Simulation summary

Task: estimate the r2SCAN meta-GGA result for monoclinic HfSnGe2O8 [Cm] (remark: doubtful: it includes the strain energy of another functional's geometry).
Answer: formation energy -2.2 eV per atom

Q: What does DFT (PBE) give for LaCu2Si2 [I4/mmm]?
A: The formation energy is -0.6 eV per atom.

Task: estimate the SevenNet-0 (machine-learned potential) result for cubic cesium bismuthide (Cs3Bi) [Fm-3m].
Answer: formation energy -0.3 eV per atom

Q: What does DFT (PBE) give for Hf3O8 [Cmmm]?
A: The formation energy is -2.3 eV per atom.

Q: What does DFT (PBE) give for orthorhombic ordered Ta0.5Nb0.5N [Pmm2]?
A: The formation energy is -1.2 eV per atom.

Q: What does SevenNet-0 (machine-learned potential) give for orthorhombic HfMoCo2Si2 [Pmc21]?
A: The formation energy is -0.7 eV per atom.

Task: estimate the DFT (PBE) result for trigonal SrAl2Si2 [P-3m1].
Answer: formation energy -0.3 eV per atom

Task: estimate the r2SCAN meta-GGA result for trigonal Sn4Pb9Si3 [P3m1].
Answer: formation energy 0.3 eV per atom

Q: What does PW91 give for orthorhombic IrPtO4 [Cmmm] (remark: doubtful: it includes the strain energy of another functional's geometry)?
A: The formation energy is -0.7 eV per atom.

Q: What does DFT-LDA give for orthorhombic Ag4AuCuSn2 [Amm2]?
A: The formation energy is 0.0 eV per atom.

Task: estimate the TPSS result for trigonal ordered Cd0.5Hg0.5S [P3m1] (P3m1 order with 17% unlike pairs) (remark: doubtful: it includes the strain energy of another functional's geometry).
Answer: formation energy -0.3 eV per atom

Task: estimate the r2SCAN+rVV10 result for tetragonal Sn5MgO6 [P4mm].
Answer: formation energy -1.6 eV per atom

Q: What does DFT (PBEsol) give for orthorhombic SrCaTi2O6 [Imm2]?
A: The formation energy is -3.3 eV per atom.

Task: estimate the PET-OMat-S (machine-learned potential) result for orthorhombic Au4PbSnP4 [Amm2].
Answer: formation energy -0.2 eV per atom

Task: estimate the DFT (PBE) result for full-Heusler Co2FeIn.
Answer: formation energy 0.1 eV per atom

Q: What does DFT (PBE) give for monoclinic TaTiAl6 [C2/m] (remark: doubtful: it includes the strain energy of another functional's geometry)?
A: The formation energy is -0.4 eV per atom.